Formula	Symmetry	Method	Result	experimental value
BaLi<sub>2</sub>Te<sub>2</sub>	#139	PBE	volume 28.8 Å³/atom	-
F<sub>4</sub>Fe<sub>2</sub>O	#23	r2SCAN+U	computed least direct gap 3.88 eV	-
Br<sub>2</sub>Li<sub>5</sub>N	#71	r²SCAN	bulk modulus 28 GPa	-
MgSiSr	#62	DD-RSH-CAM with spin-orbit coupling	computed band gap 0.26 eV	-
AlNdO<sub>6</sub>Te	#149	r2SCAN+rVV10	shear modulus 77 GPa; Young's modulus 198 GPa	-
tungsten trioxide	#23	r2SCAN+rVV10	density 7.43 g/cm³; energy above competing phases -65 meV/atom; cohesive energy 6.57 eV/atom	WO3 (P21/c): density = 7.16 g/cm³ (specific gravity), cohesive energy = 2439.8 kJ/mol (standard enthalpy of atomisation at 298 K)
CrFe<sub>2</sub>GaGe<sub>2</sub>	#38	r²SCAN	density 6.92 g/cm³; energy above competing phases 63 meV/atom; cohesive energy 3.91 eV/atom; states at Fermi level 0.38 per eV per atom	-
silver tricyanomethanide	#15	r2SCAN+rVV10	volume 14.0 Å³/atom	-